At the B3LYP-D4/C-PCM level, intermediate 1 for H$_{3}$PO$_{4}$-assisted Si-N hydrolysis of Si(NH$_{2}$)$_{3}$-NH$_{2}$ (Si3N4 cluster model) in water (3 further explicit waters, etchant at 1 mol/L, associative path; at this point: adduct) shows an angle between the new bond and the bond to the leaving group of 177 degrees.